First-principles data

* O-site F dopant in low-density a-InGaZnO$_{4}$ (5.24 g/cc), O site originally coordinated by two Zn at 1.86 and 1.89 Å and one In at 2.05 Å: HSE06 (relaxed in HSE06) (remark: a learned potential made the glass; not checked against measurements; one site in one model) incorporation energy of ½F$_{2}$ into the O vacancy (initial charge 0, final charge +1, Fermi energy at the CBM, negative if exothermic) -4.09 eV, incorporation energy of ½F$_{2}$ into the O vacancy (initial charge +2, final charge +1, Fermi energy at the CBM, negative if exothermic) -4.70 eV